## alpha-Ge, substitutional tantalum atom, at the measured lattice, charge -1, spin 1, about Td symmetry, nucleus: Ta with 4 Ge at 2.52 Å, part of the defect and with the most spin
r²SCAN on HSE06 geometries results
remark: transition-metal guests' couplings missed their lab check; the orbital term is left out, and may be large; the isotropic part lacks core polarization; in a test radical the isotropic part was over 25% off the all-electron value
axial ¹⁸¹Ta hyperfine coupling b (A∥ = a + 2b): 0.00 MHz